First-principles data

Compound & Space group & Case & Method & Remark & Magnetic moment [μ_B/atom] \\
\hline
CuMoF₆ (copper molybdenum fluoride) & R3̄ & - & N12 & - & 0.12 \\
Mn-Fe-Ni compound MnFe₅Ni₂ & I4/mmm & - & r²SCAN & - & 2.38 \\
Co-Pd compound CoPd₂ & Immm & +0.75% equibiaxial strain in (001) & MS-B86bl & - & 0.89 \\
Nb-Mn-Co compound Nb₅Mn₄Co & P4/mmm & - & r²SCAN & - & 0.18 \\
C₂H₄N₂NiO₄ & P2₁/c & - & N12 & not the ground state & 0.15 \\
Ta5VCo10 & Immm & +3% biaxial strain in the (001) plane, other dimensions held & GGA-PBEsol & - & 0.14 \\
RbCuScF6 & P312 & - & r²SCAN & - & 0.11 \\
TiCrIrZn & F-43m & -3% uniaxial strain along [001], other dimensions held & WC & - & 0.73 \\